{"formula": "SnBePbMgTe₄", "sg": "P2/m, monoclinic", "xc": "SG4", "enthalpy of formation [eV/atom]": -0.3}
{"formula": "Zn₃Ga₄Ba", "sg": "P4/mmm, tetragonal", "xc": "r²SCAN", "enthalpy of formation [eV/atom]": -0.2}
{"formula": "Mo₂VTa₂", "sg": "R3̄m, rhombohedral", "xc": "SCAN+rVV10", "enthalpy of formation [eV/atom]": -0.1}
{"formula": "Ir₂CaSiGe", "sg": "I4mm, tetragonal", "xc": "GGA-PBEsol", "enthalpy of formation [eV/atom]": -0.8}
{"formula": "Al₇Cu₂", "sg": "P3̄1m, trigonal", "xc": "PET-OMat-S (machine-learned potential)", "enthalpy of formation [eV/atom]": -0.1}
{"formula": "Al₃Au₄Ti", "sg": "P4/mmm, tetragonal", "xc": "PET-OMat-S (machine-learned potential)", "enthalpy of formation [eV/atom]": -0.4}
{"formula": "Ba5SrO2S4", "sg": "C2/m", "xc": "HSE", "enthalpy of formation [eV/atom]": -2.3}
{"formula": "Mg2Pb4TeSSe4", "sg": "C2/m", "xc": "GGA-PBEsol", "enthalpy of formation [eV/atom]": -0.7}
{"formula": "MoTi₃CN₃", "sg": "Pmm2, orthorhombic", "xc": "GGA-PBEsol", "enthalpy of formation [eV/atom]": -1.4}
{"formula": "CdSrCs₂Br₆", "sg": "Fm3̄m, cubic", "xc": "r2SCAN+rVV10", "remark": "doubtful: it includes the strain energy of another functional's geometry", "enthalpy of formation [eV/atom]": -2.0}
{"formula": "Ga5P4Sb", "sg": "I-4m2", "xc": "WC", "remark": "doubtful: it includes the strain energy of another functional's geometry", "enthalpy of formation [eV/atom]": -0.3}
{"formula": "ZrNb2WS8", "sg": "P3m1", "xc": "r2SCAN+D3(BJ)", "enthalpy of formation [eV/atom]": -1.3}
{"formula": "cubic mercury(II) fluoride", "xc": "RPA@r2SCAN", "enthalpy of formation [eV/atom]": -1.5, "observed": "formation enthalpy = -1.4 eV/atom (298 K)"}
{"formula": "Ca2PdSn", "sg": "P4/mmm", "xc": "PET-OMAD-S (machine-learned potential)", "enthalpy of formation [eV/atom]": -0.6}
{"formula": "Ba₅Sb₃P", "sg": "Cmc2₁, orthorhombic", "xc": "PET-OMAD-S (machine-learned potential)", "enthalpy of formation [eV/atom]": -1.0}
{"formula": "GaTi₃C", "sg": "Cmcm, orthorhombic", "xc": "r2SCAN-L", "remark": "doubtful: it includes the strain energy of another functional's geometry", "enthalpy of formation [eV/atom]": -0.7}
{"formula": "K2PbS2O8", "sg": "R-3m", "xc": "r²SCAN", "enthalpy of formation [eV/atom]": -1.9}
{"formula": "GePb9", "sg": "R3m", "xc": "TPSS", "remark": "doubtful: it includes the strain energy of another functional's geometry", "enthalpy of formation [eV/atom]": 0.4}
{"formula": "Nb₅TiN₆", "sg": "R32, rhombohedral", "xc": "r²SCAN", "enthalpy of formation [eV/atom]": -1.4}
{"formula": "AlGa₃Mg₂O₈", "sg": "R3m, rhombohedral", "xc": "r²SCAN", "enthalpy of formation [eV/atom]": -2.5}
{"formula": "Zr₂Hf₂CN₃", "sg": "P3m1, trigonal", "xc": "SG4", "enthalpy of formation [eV/atom]": -1.6}
{"formula": "BiCa₂I", "sg": "R3̄m, rhombohedral", "xc": "PET-MAD-S 1.6 (machine-learned potential)", "enthalpy of formation [eV/atom]": -1.4}
{"formula": "NbTa₅", "sg": "P4/mmm, tetragonal", "xc": "r2SCAN+rVV10", "enthalpy of formation [eV/atom]": 0.0}
{"formula": "ZrNb3C4", "sg": "Pm-3m", "xc": "r²SCAN", "enthalpy of formation [eV/atom]": -0.8}